When V_Ga–2H near the a-SiO$_{2}$/a-InGaZnO$_{4}$ interface (within non-crystalline InGaZnO$_{4}$, 2.6 Å from interface no. 1) is calculated with HISS (remark: one site in one model; not checked against measurements), the E$_{B}$ (positive = exothermic binding) from 2 atomic H, same charge 0 on both sides of the reaction is 9.33 eV.